DFT results

Calculations on a freestanding Hf0.5Zr0.5O2 membrane with (201) faces and 8 cation layers, derived from the antipolar orthorhombic Pbca polymorph (indices defined for lattice constants 10.0, 5.2, 5.1 Å, hafnium and zirconium occupying alternate planes, double-sided adsorption with 6 H2O per side in a 75 Å² cell) with r2SCAN on r2SCAN+rVV10 geometries (remark: not checked against measurements) yield an energy relative to the bulk monoclinic (P21/c) phase and free H2O at 0 K of 2.8 meV per cation and an energy of the crystal that it was cut from relative to the bulk monoclinic (P21/c) phase of 40.9 meV per cation. With r2SCAN+rVV10, we obtain for an unsupported 2-cation-layer (010) slab cleaved from ferroelectric o-HfO2 (Pca21) (polar axis ∥ c, double-sided H2O adsorption at 2 per 26 Å² per face) (remark: not checked against measurements) an energy relative to the bulk monoclinic (P21/c) phase and free H2O at 0 K of -60.6 meV per cation.